{"compound": "Si-terminated tetragonal WSi2(112) surface with one Si atom at 0.5 Å depth replaced by Zr", "system": "Zr relaxes off the site", "method": "rev-vdW-DF2", "height of Zr relative to the top atomic plane of the clean surface [angstrom]": 0.43, "off-site displacement of Zr [angstrom]": 1.45, "shortest d(Zr–Si) [angstrom]": 2.60, "shortest d(Zr–W) [angstrom]": 2.84, "Bader charge on Zr [e]": 1.19, "largest atomic displacement in the host lattice [angstrom]": 0.78}
{"compound": "N-terminated (10-11) surface of epsilon-phase TaN containing one Zr-on-Ta point defect at a depth of 0.6 Å", "method": "rev-vdW-DF2", "height of Zr relative to the top atomic plane of the clean surface [angstrom]": -0.39, "off-site displacement of Zr [angstrom]": 0.18, "shortest d(Zr–N) [angstrom]": 2.06, "shortest d(Zr–Ta) [angstrom]": 2.95, "Bader charge on Zr [e]": 1.71, "largest atomic displacement in the host lattice [angstrom]": 0.09}